Simulation summary

- PtNi2 (I41/amd), (001) surface, 11.0 Å film: hybrid DFT (HSE06) theoretical VBM–CBM gap 0.00 eV
- ordered AlAs0.25Sb0.75 (P3m1, no. 156): PBEsol+D3(BJ) (remark: doubtful: it includes the strain energy of another functional's geometry) ΔHf -0.08 eV per atom